With DFT-r2SCAN, we obtain for C1 Ta1 Ti2 [C2/m, monoclinic] a ΔH_f of -0.52 eV per atom.